Calculated properties

With a fit to the RPA's screening (on r2SCAN's bands), we obtain for ZrPtGe (space group F-43m) an inverse range of the screening of 1.39 Å⁻¹.
Calculations on Ge:Ga ([Ga] = 10^20.22 cm⁻³) grown at 800 °C with our DFT code (r2SCAN) (remark: in holes, at the solubility limit) yield a log10 of the doping limit per cm³ of 20.88.
Calculations on SrSiF6 (space group R-3) with r2SCAN+U ΔSCF, scaled to measurement yield an estimated energy of Eu²⁺'s lowest 4f-5d absorption of 3.56 eV.
Calculations on Pd3H4 (100) (space group Fm-3m) with r2SCAN+rVV10 yield a work function of 5.39 eV.
Calculations on AgMgF4 (space group P2/m) with r²SCAN yield a formation energy of -2.49 eV/atom.
With PBE, we obtain for HO–Si(O)(O)–Si–CCH dimers at +1% strain a strain and crowding energy of 0.50 eV per dimer and an ionisation energy of 4.28 eV.
With r²SCAN, we obtain for TlTeF5 (space group P21/m) a density of 5.66 g/cm³, an energy above competing phases of -89 meV/atom and a cohesive energy of 3.47 eV/atom.
Calculations on TiN (2 nm) with Sc at the Σ5(210) GBs with VASP (PBEsol), unrelaxed yield a log10 of the lifetime in hours of 0.29, a solution energy of copper of 0.624 eV, a migration barrier of copper of 0.869 eV and a boundary energy of 2.20 J/m².
Calculations on orthorhombic perovskite KHgF3 (element: F, temperature: 800, vacancies: 0) with PET-MAD corrected by r2SCAN, by classical dynamics yield an activation energy of F's diffusion in the perfect crystal, in dynamics under a potential corrected by DFT of 1.01 eV.
With r²SCAN, we obtain for the (0001) surface of ZrSnW2S6 (space group P63/m) an ionization energy of 3.71 eV.
With VASP (PBEsol with hybrid band edges), we obtain for sodium-doped SnSe with a dopant concentration of 10^18.5 cm⁻³, annealed at 250 °C after growth at 300 °C, an anion share of 1 and a hydrogen partial pressure of 10^−2 bar (remark: in holes, at the solubility limit) a log10 of the doping limit per cm³ of 19.42.
Calculations on aluminum-doped 4H-SiC with a doping concentration of 10^16.5 cm⁻³, grown at 1200 °C and anion share 0.9 with our DFT code (r2SCAN) yield a log10 of the holes per cm³ of 16.35 and a supersaturation of -1.45 eV.